Relaxed structures from a DFT study of interstitial Ti at the 90° Shockley partial in Ge (Fd-3m)

They can include metastable forms and reference structures, such as a clean host or a free molecule. Learned potentials proposed many of the starting structures, and made any amorphous part.

The defect in the dipole's cell (Ge576Ti, charge +1, net moment 3 μB), relaxed in r2SCAN:
577
Lattice="19.6782 -19.7375 0.0104 21.9969 19.7375 -0.0297 0 0 16.0607" pbc="T T T"
Ge 20.507 -16.853 0.014
Ge 22.788 -16.016 0.013
Ge 15.741 -13.556 0.01
Ge 22.696 -13.559 0.01
Ge 18.059 -12.732 0.012
Ge 24.975 -12.694 0.007
Ge 11.01 -10.29 0.014
Ge 18.023 -10.265 0.01
Ge 24.947 -10.251 0.004
Ge 20.345 -9.449 0.008
Ge 20.372 -6.987 0.009
Ge 15.732 -6.157 0.003
Ge 22.697 -6.164 0.003
Ge 29.583 -6.206 0.027
Ge 8.613 -6.142 0.008
Ge 29.625 -3.763 0.024
Ge 15.831 -3.688 0.003
Ge 22.786 -3.702 0.002
Ge 3.832 -2.875 0.019
Ge 18.202 -2.878 0.003
Ge 18.515 -0.426 0.01
Ge 1.131 0.418 0.029
Ge 20.847 0.421 -0.01
Ge 35.543 2.831 -0.008
Ge 7.672 2.917 -0.005
Ge 21.149 2.872 0.001
Ge 14.356 3.018 0.017
Ge 30.624 3.594 0.028
Ge 23.495 3.706 -0.001
Ge 37.842 3.715 -0.011
Ge 16.659 3.763 0.003
Ge 30.654 6.098 0.011
Ge 16.723 6.198 0.005
Ge 23.609 6.167 -0.002
Ge 33.004 6.943 -0.013
Ge 19.027 7.006 -0.002
Ge 25.951 6.979 0
Ge 25.983 9.448 -0.003
Ge 12.162 9.452 -0.015
Ge 19.051 9.453 -0.001
Ge 14.465 10.236 0.015
Ge 21.353 10.282 -0.009
Ge 28.316 10.263 0.008
Ge 14.451 12.665 0.04
Ge 21.319 12.739 -0.012
Ge 28.291 12.741 -0.006
Ge 16.729 13.506 -0.018
Ge 23.623 13.566 -0.013
Ge 23.527 16.026 -0.015
Ge 18.907 16.837 -0.022
Ge 32.026 -3.003 0.075
Ge 3.496 -0.412 0.081
Ge 7.949 0.449 0.072
Ge 13.921 0.641 0.276
Ge 32.531 -0.598 0.659
Ge 11.602 0.649 1.305
Ge 34.81 -0.605 1.73
Ge 11.042 3.001 1.842
Ge 12.198 -6.081 1.943
Ge 12.232 -3.576 1.875
Ge 24.325 0.415 1.938
Ge 8.716 7.063 1.938
Ge 17.051 -16.849 2.02
Ge 19.345 -16.012 2.023
Ge 19.236 -13.555 2.018
Ge 26.124 -13.528 1.999
Ge 14.521 -12.776 2.018
Ge 21.539 -12.733 2.015
Ge 14.51 -10.284 2.01
Ge 21.499 -10.276 2.013
Ge 28.376 -10.253 1.984
Ge 16.847 -9.455 2.02
Ge 30.692 -9.509 2.004
Ge 9.84 -9.434 2.024
Ge 23.803 -9.447 2.014
Ge 30.687 -7.091 2.012
Ge 16.876 -6.977 2.023
Ge 23.82 -6.997 2.014
Ge 9.845 -6.924 2.011
Ge 19.221 -6.167 2.019
Ge 26.137 -6.203 2.007
Ge 26.116 -3.751 2.008
Ge 5.035 -3.687 2.033
Ge 19.322 -3.701 2.022
Ge 28.411 -2.971 2.037
Ge 35.249 -2.994 2
Ge 21.669 -2.87 2.011
Ge 7.356 -2.825 2.043
Ge 14.676 -2.816 1.988
Ge 21.956 -0.416 1.991
Ge 28.742 -0.363 1.959
Ge 17.487 0.424 2.039
Ge 39.374 0.424 1.983
Ge 4.265 2.887 2.014
Ge 17.717 2.88 2.015
Ge 24.653 2.867 1.995
Ge 34.227 3.571 1.994
Ge 20.038 3.707 2.011
Ge 27.047 3.653 1.99
Ge 6.509 3.768 1.98
Ge 13.271 3.896 1.998
Ge 27.129 6.135 1.997
Ge 34.18 6.083 1.991
Ge 20.146 6.163 2.006
Ge 13.3 6.3 2.011
Ge 29.492 6.925 2.035
Ge 15.61 7.028 2.013
Ge 22.465 6.996 2.004
Ge 29.509 9.43 2.013
Ge 15.617 9.454 2.022
Ge 22.501 9.458 2.003
Ge 17.908 10.277 2.006
Ge 24.822 10.283 2.001
Ge 17.874 12.72 2.002
Ge 24.797 12.749 1.999
Ge 20.159 13.556 1.997
Ge 27.117 13.582 2.002
Ge 20.06 16.006 1.987
Ge 22.336 16.85 1.99
Ge 22.021 19.311 2
Ge 32.978 -6.32 2.08
Ge 33.02 -3.909 2.142
Ge 15.174 -0.385 2.086
Ge 4.67 0.436 2.088
Ge 31.775 2.835 2.098
Ti 30.797 -2.134 2.24
Ge 7.084 -0.355 2.197
Ge 31.051 0.477 2.436
Ge 11.739 -0.357 3.608
Ge 35.778 0.369 3.832
Ge 11.13 -2.764 3.91
Ge 38.188 -0.436 3.935
Ge 9.886 3.853 3.862
Ge 9.873 6.275 3.922
Ge 20.515 -16.849 4.031
Ge 22.794 -16.009 4.032
Ge 15.733 -13.576 4.021
Ge 22.691 -13.559 4.024
Ge 18.053 -12.747 4.024
Ge 24.978 -12.73 4.018
Ge 11.009 -10.297 4.027
Ge 18.022 -10.28 4.022
Ge 24.937 -10.287 4.018
Ge 20.344 -9.46 4.021
Ge 27.231 -9.474 4
Ge 13.337 -9.424 4.009
Ge 20.372 -6.999 4.021
Ge 27.233 -7.047 4.02
Ge 13.351 -6.92 3.986
Ge 29.551 -6.335 4.021
Ge 22.691 -6.169 4.022
Ge 8.683 -6.054 4.03
Ge 15.713 -6.129 4.028
Ge 36.352 -3.774 4.033
Ge 22.78 -3.711 4.02
Ge 15.785 -3.647 4.035
Ge 8.67 -3.533 4.023
Ge 3.802 -2.886 4.03
Ge 18.179 -2.863 4.031
Ge 25.096 -2.874 4.039
Ge 3.477 -0.422 4.036
Ge 25.322 -0.419 3.989
Ge 1.151 0.427 4.01
Ge 20.865 0.419 4.036
Ge 27.629 0.405 3.975
Ge 28.158 2.828 4.039
Ge 35.502 2.838 3.987
Ge 14.293 2.907 3.982
Ge 21.161 2.873 4.015
Ge 7.621 3.017 4.015
Ge 16.605 3.709 4.018
Ge 23.51 3.703 4.005
Ge 37.823 3.693 3.991
Ge 16.7 6.161 4.019
Ge 23.621 6.17 4.006
Ge 33.003 6.931 4.01
Ge 19.009 6.982 4.012
Ge 25.966 6.985 4.002
Ge 12.161 7.066 4.016
Ge 19.04 9.434 4.009
Ge 12.157 9.484 4.024
Ge 26.003 9.464 4.003
Ge 14.471 10.235 4.037
Ge 21.342 10.27 4.01
Ge 28.342 10.297 4.012
Ge 21.31 12.728 4.006
Ge 28.339 12.794 4.004
Ge 16.728 13.521 4.019
Ge 23.611 13.555 4.004
Ge 23.506 16.012 3.997
Ge 18.916 16.851 3.996
Ge 29.532 -3.935 4.069
Ge 18.494 -0.41 4.087
Ge 14.032 0.445 4.064
Ge 30.613 3.576 4.144
Ge 30.649 6.085 4.076
Ge 14.462 12.657 4.065
Ge 31.847 -3.073 4.307
Ge 8.049 0.628 4.3
Ge 31.136 -0.631 4.748
Ge 10.358 0.64 5.343
Ge 28.86 -0.625 5.793
Ge 34.895 -0.45 5.941
Ge 39.356 0.414 5.942
Ge 10.921 2.981 5.871
Ge 17.025 -16.86 6.033
Ge 19.326 -16.026 6.037
Ge 19.226 -13.566 6.035
Ge 26.123 -13.512 6.04
Ge 14.554 -12.74 6.028
Ge 21.53 -12.743 6.034
Ge 14.527 -10.261 6.014
Ge 21.491 -10.286 6.032
Ge 28.385 -10.264 6.004
Ge 23.794 -9.461 6.025
Ge 30.687 -9.475 6.042
Ge 9.839 -9.44 6.036
Ge 16.86 -9.446 6.027
Ge 16.888 -6.977 6.024
Ge 23.81 -7.014 6.029
Ge 9.844 -6.935 6.034
Ge 19.23 -6.168 6.027
Ge 26.115 -6.211 6.024
Ge 12.192 -6.089 6.01
Ge 26.168 -3.777 6.035
Ge 5.017 -3.709 6.027
Ge 19.332 -3.707 6.027
Ge 12.22 -3.587 5.986
Ge 28.463 -3.007 6.033
Ge 21.675 -2.872 6.031
Ge 35.214 -2.911 6.025
Ge 7.318 -2.822 6.019
Ge 21.971 -0.419 6.038
Ge 24.301 0.429 6.023
Ge 4.271 2.9 6.028
Ge 17.704 2.872 6.028
Ge 24.63 2.881 6.024
Ge 13.232 3.74 5.999
Ge 20.034 3.698 6.02
Ge 27.001 3.698 6.024
Ge 34.314 3.669 6.027
Ge 6.521 3.792 6.043
Ge 34.23 6.145 6.015
Ge 13.268 6.185 6.007
Ge 20.144 6.16 6.019
Ge 27.11 6.165 6.023
Ge 8.732 7.042 5.958
Ge 15.575 6.984 6.027
Ge 22.467 6.985 6.015
Ge 15.599 9.424 6.043
Ge 22.501 9.447 6.014
Ge 29.5 9.454 6.027
Ge 17.899 10.245 6.018
Ge 24.822 10.268 6.013
Ge 17.875 12.688 6.014
Ge 24.791 12.735 6.008
Ge 20.153 13.556 6.011
Ge 27.109 13.562 6.01
Ge 20.066 16.014 6.009
Ge 22.345 16.854 6.007
Ge 22.043 19.32 5.982
Ge 30.68 -7.055 6.059
Ge 32.986 -6.307 6.087
Ge 14.631 -2.814 6.069
Ge 6.803 -0.384 6.129
Ge 4.501 0.433 6.067
Ge 17.316 0.429 6.097
Ge 31.988 2.799 6.134
Ge 29.467 6.965 6.05
Ge 33.028 -3.89 6.23
Ge 14.891 -0.346 6.204
Ge 32.61 0.379 6.407
Ge 10.227 -0.39 7.62
Ge 10.851 -2.801 7.916
Ge 27.9 0.36 7.882
Ge 36.035 0.385 7.921
Ge 9.889 3.84 7.912
Ge 20.508 -16.854 8.046
Ge 22.788 -16.017 8.044
Ge 15.737 -13.562 8.042
Ge 22.696 -13.559 8.041
Ge 18.055 -12.735 8.044
Ge 24.975 -12.694 8.038
Ge 11.008 -10.293 8.046
Ge 18.021 -10.268 8.041
Ge 24.946 -10.253 8.036
Ge 13.345 -9.453 8.024
Ge 20.343 -9.45 8.039
Ge 27.248 -9.437 8.011
Ge 13.377 -6.964 8.001
Ge 20.371 -6.988 8.04
Ge 27.265 -6.998 8.03
Ge 15.731 -6.159 8.034
Ge 22.694 -6.164 8.038
Ge 8.613 -6.142 8.039
Ge 36.342 -3.799 8.017
Ge 8.528 -3.666 8.028
Ge 15.83 -3.689 8.035
Ge 22.793 -3.703 8.039
Ge 3.832 -2.875 8.05
Ge 18.202 -2.879 8.037
Ge 25.122 -2.874 8.035
Ge 18.515 -0.427 8.042
Ge 25.489 -0.429 7.972
Ge 38.341 -0.433 7.981
Ge 20.847 0.42 8.025
Ge 28.199 2.824 7.991
Ge 35.528 2.824 8.033
Ge 7.673 2.917 8.025
Ge 21.148 2.872 8.033
Ge 14.357 3.018 8.047
Ge 23.494 3.705 8.032
Ge 37.831 3.71 8.025
Ge 16.66 3.762 8.033
Ge 30.65 6.09 8.041
Ge 16.723 6.197 8.034
Ge 23.609 6.167 8.029
Ge 9.866 6.261 7.967
Ge 32.998 6.939 8.019
Ge 12.165 7.03 8.011
Ge 19.027 7.006 8.028
Ge 25.95 6.98 8.032
Ge 12.162 9.45 8.021
Ge 25.983 9.448 8.028
Ge 19.051 9.453 8.029
Ge 21.353 10.282 8.022
Ge 28.317 10.262 8.038
Ge 21.319 12.739 8.019
Ge 28.291 12.74 8.024
Ge 16.727 13.503 8.012
Ge 23.622 13.567 8.017
Ge 23.527 16.026 8.016
Ge 18.909 16.838 8.015
Ge 29.572 -6.196 8.053
Ge 29.604 -3.752 8.065
Ge 3.497 -0.412 8.112
Ge 1.131 0.417 8.061
Ge 7.949 0.45 8.102
Ge 30.617 3.585 8.067
Ge 14.464 10.239 8.053
Ge 14.445 12.669 8.09
Ge 31.909 -2.978 8.197
Ge 13.922 0.641 8.306
Ge 32.483 -0.637 8.701
Ge 11.602 0.649 9.335
Ge 34.791 -0.627 9.751
Ge 12.231 -3.577 9.906
Ge 11.042 3.001 9.872
Ge 19.236 -13.555 10.048
Ge 26.125 -13.527 10.03
Ge 14.507 -12.792 10.048
Ge 21.539 -12.731 10.046
Ge 14.502 -10.296 10.041
Ge 21.502 -10.274 10.043
Ge 28.377 -10.251 10.014
Ge 30.69 -9.499 10.033
Ge 23.805 -9.44 10.044
Ge 30.683 -7.08 10.041
Ge 23.831 -6.988 10.043
Ge 9.844 -6.925 10.042
Ge 19.218 -6.17 10.05
Ge 26.14 -6.169 10.036
Ge 12.197 -6.082 9.973
Ge 26.229 -3.716 10.038
Ge 35.225 -3.015 10.035
Ge 21.671 -2.873 10.046
Ge 14.674 -2.816 10.019
Ge 21.953 -0.418 10.028
Ge 28.796 -0.446 9.997
Ge 24.32 0.412 9.979
Ge 39.368 0.422 10.012
Ge 4.266 2.887 10.045
Ge 17.717 2.879 10.045
Ge 24.652 2.864 10.027
Ge 34.174 3.535 10.028
Ge 20.037 3.707 10.042
Ge 27.045 3.654 10.023
Ge 6.51 3.769 10.011
Ge 13.271 3.895 10.029
Ge 27.127 6.135 10.028
Ge 34.161 6.057 10.021
Ge 20.146 6.164 10.036
Ge 13.3 6.299 10.043
Ge 15.612 7.025 10.043
Ge 22.465 6.997 10.034
Ge 8.717 7.065 9.969
Ge 29.508 9.429 10.043
Ge 22.501 9.458 10.033
Ge 17.908 10.277 10.037
Ge 24.821 10.285 10.031
Ge 17.872 12.721 10.034
Ge 24.797 12.75 10.029
Ge 20.158 13.555 10.028
Ge 27.117 13.582 10.032
Ge 20.062 16.006 10.021
Ge 22.337 16.85 10.022
Ge 22.017 19.311 10.03
Ge 17.05 -16.851 10.05
Ge 19.344 -16.012 10.053
Ge 16.841 -9.462 10.05
Ge 9.839 -9.434 10.055
Ge 16.873 -6.983 10.053
Ge 32.971 -6.289 10.126
Ge 5.036 -3.687 10.063
Ge 19.323 -3.703 10.055
Ge 28.539 -2.908 10.079
Ge 7.357 -2.825 10.073
Ge 15.173 -0.386 10.116
Ge 4.671 0.436 10.118
Ge 17.486 0.423 10.07
Ge 31.711 2.77 10.141
Ge 29.49 6.924 10.065
Ge 15.619 9.45 10.054
Ge 32.964 -3.866 10.183
Ge 7.085 -0.355 10.227
Ge 31.093 0.363 10.427
Ge 11.738 -0.357 11.638
Ge 11.129 -2.764 11.941
Ge 35.764 0.358 11.851
Ge 9.887 3.853 11.893
Ge 15.73 -13.58 12.05
Ge 24.979 -12.729 12.047
Ge 24.939 -10.285 12.046
Ge 27.231 -9.469 12.029
Ge 13.335 -9.427 12.039
Ge 27.232 -7.041 12.04
Ge 13.35 -6.922 12.016
Ge 29.541 -6.309 12.044
Ge 22.695 -6.166 12.049
Ge 22.801 -3.709 12.048
Ge 25.124 -2.881 12.043
Ge 25.344 -0.424 12.018
Ge 38.178 -0.437 11.962
Ge 1.15 0.426 12.039
Ge 27.657 0.39 11.973
Ge 35.491 2.829 12.006
Ge 14.293 2.906 12.013
Ge 21.161 2.873 12.046
Ge 7.621 3.017 12.045
Ge 16.605 3.707 12.049
Ge 23.509 3.704 12.034
Ge 37.814 3.689 12.017
Ge 16.702 6.158 12.049
Ge 23.621 6.171 12.036
Ge 9.873 6.275 11.952
Ge 33 6.928 12.04
Ge 19.009 6.983 12.043
Ge 25.964 6.989 12.03
Ge 12.16 7.068 12.046
Ge 19.04 9.434 12.04
Ge 26.002 9.467 12.033
Ge 21.342 10.271 12.041
Ge 28.341 10.298 12.041
Ge 21.31 12.727 12.036
Ge 28.339 12.794 12.034
Ge 23.611 13.555 12.034
Ge 23.508 16.012 12.028
Ge 18.909 16.85 12.024
Ge 20.517 -16.849 12.059
Ge 22.795 -16.008 12.061
Ge 22.692 -13.558 12.053
Ge 18.051 -12.748 12.053
Ge 11.007 -10.3 12.057
Ge 18.022 -10.282 12.052
Ge 20.344 -9.46 12.051
Ge 20.375 -6.998 12.051
Ge 8.683 -6.054 12.06
Ge 15.712 -6.13 12.058
Ge 29.564 -3.905 12.059
Ge 36.344 -3.775 12.064
Ge 15.784 -3.648 12.066
Ge 8.67 -3.532 12.054
Ge 3.804 -2.886 12.06
Ge 18.177 -2.863 12.061
Ge 3.476 -0.422 12.066
Ge 18.491 -0.41 12.119
Ge 14.031 0.445 12.095
Ge 20.86 0.419 12.067
Ge 28.161 2.821 12.066
Ge 30.645 6.086 12.107
Ge 12.154 9.487 12.052
Ge 14.471 10.231 12.065
Ge 14.459 12.651 12.091
Ge 16.724 13.52 12.05
Ge 31.788 -2.998 12.181
Ge 30.605 3.581 12.174
Ge 8.049 0.628 12.331
Ge 31.237 -0.648 12.728
Ge 10.358 0.639 13.373
Ge 28.924 -0.633 13.776
Ge 10.921 2.98 13.901
Ge 14.528 -10.26 14.044
Ge 28.384 -10.263 14.031
Ge 26.121 -6.205 14.047
Ge 12.192 -6.089 14.04
Ge 12.219 -3.586 14.016
Ge 28.494 -3.007 14.045
Ge 21.679 -2.871 14.049
Ge 7.319 -2.821 14.05
Ge 34.903 -0.449 13.978
Ge 24.306 0.431 14.04
Ge 39.354 0.413 13.968
Ge 13.231 3.74 14.029
Ge 27.004 3.701 14.046
Ge 34.233 6.146 14.042
Ge 13.268 6.185 14.037
Ge 20.143 6.16 14.05
Ge 27.109 6.168 14.049
Ge 8.732 7.043 13.987
Ge 22.467 6.986 14.046
Ge 22.501 9.448 14.045
Ge 17.899 10.246 14.048
Ge 24.822 10.269 14.044
Ge 17.876 12.689 14.042
Ge 24.791 12.735 14.039
Ge 20.154 13.556 14.041
Ge 27.109 13.563 14.04
Ge 20.066 16.014 14.034
Ge 22.346 16.854 14.036
Ge 22.041 19.32 14.01
Ge 17.026 -16.86 14.058
Ge 19.327 -16.025 14.064
Ge 19.227 -13.565 14.064
Ge 26.123 -13.512 14.069
Ge 14.556 -12.738 14.057
Ge 21.531 -12.741 14.063
Ge 21.493 -10.284 14.061
Ge 23.797 -9.458 14.053
Ge 30.684 -9.469 14.069
Ge 9.839 -9.44 14.066
Ge 16.861 -9.445 14.056
Ge 16.889 -6.976 14.054
Ge 23.815 -7.01 14.056
Ge 30.677 -7.047 14.074
Ge 9.844 -6.935 14.064
Ge 32.983 -6.302 14.106
Ge 19.231 -6.167 14.056
Ge 32.986 -3.882 14.086
Ge 26.191 -3.769 14.053
Ge 5.018 -3.709 14.057
Ge 19.334 -3.706 14.054
Ge 35.19 -2.914 14.052
Ge 14.63 -2.814 14.099
Ge 21.974 -0.418 14.065
Ge 4.5 0.433 14.097
Ge 17.313 0.429 14.128
Ge 4.271 2.9 14.058
Ge 17.703 2.872 14.059
Ge 24.632 2.883 14.052
Ge 20.034 3.699 14.05
Ge 34.318 3.669 14.051
Ge 6.521 3.792 14.073
Ge 15.576 6.981 14.056
Ge 29.466 6.969 14.08
Ge 15.601 9.419 14.068
Ge 29.499 9.457 14.058
Ge 6.803 -0.384 14.159
Ge 14.889 -0.347 14.235
Ge 31.991 2.806 14.159
Ge 32.622 0.388 14.428
Ge 10.227 -0.389 15.651
Ge 10.851 -2.801 15.947
Ge 27.925 0.373 15.856
Ge 36.05 0.39 15.949
Ge 9.889 3.84 15.942
Ge 27.251 -9.438 16.04
Ge 13.377 -6.962 16.031
Ge 36.337 -3.795 16.035
Ge 25.113 -2.862 16.032
Ge 25.503 -0.418 15.986
Ge 38.351 -0.434 16.013
Ge 28.204 2.834 16.014
Ge 9.865 6.261 15.996
Ge 12.164 7.032 16.039
Ge 13.347 -9.45 16.054
Ge 27.27 -6.996 16.052
Ge 8.528 -3.666 16.059
